Simulation summary

According to r2SCAN ΔSCF on r2SCAN+rVV10 geometries, a C atom (bonded to 3 H and Pt; one of 2 alike) of intact adsorbed Pt(MeCp)Me3 on pristine (001) facet of C54-type TiSi2 (surface coverage 0.64 nm⁻²) (remark: not checked against measurements; the thin slab distorts; the surface is metastable, as it has a lower form; partly dissociated, with a bond stretched by over 18%; at best metastable, as a reacted form is lower) has an initial-state part of the C 1s shift (relative to C bonded to 3 H and Pt in gaseous Pt(MeCp)Me3, after adding the adsorbate-free surface's work function) of -0.11 eV.

According to r2SCAN ΔSCF on r2SCAN+rVV10 geometries, a C atom (in C2H5S; bonded to 2 H, C and S) of reacted EtSH (split into C2H5S (on La) and H (on O)) on clean hexagonal La2O3(0001) (surface coverage 0.83 nm⁻²) (remark: not checked against measurements; other products may be lower) has an initial-state part of the C 1s shift (relative to C bonded to 2 H, C and S in gaseous EtSH) of -0.60 eV.

At the r2SCAN ΔSCF on r2SCAN+rVV10 geometries level, a C atom (bonded to H, O and C) of intact adsorbed MeCHO on hydroxylated anatase TiO2(001) surface (4.7 terminal OH/nm²) (surface coverage 0.78 nm⁻²) (remark: not checked against measurements; the real surface's full reconstruction is left out; at best metastable, as a reacted form is lower) shows an initial-state part of the C 1s shift (relative to C bonded to H, O and C in gaseous MeCHO) of 1.39 eV.

According to r2SCAN ΔSCF on r2SCAN+rVV10 geometries, a C atom (in C5H2F6O2; bonded to 2 C and O) of reacted hexafluoroacetylacetone (enol) (inserted into a surface Si-Si bond) on Si(100)-2×1 surface saturated with H–Si–Si–NH2 dimers, all oriented the same way within a row (surface coverage 0.85 nm⁻²) (remark: not checked against measurements; other products may be lower) has an initial-state part of the C 1s shift (relative to C bonded to O and 2 C in gaseous Hhfac, 1.31, 1.36 and 1.52 Å from its heavy neighbours) of -1.58 eV.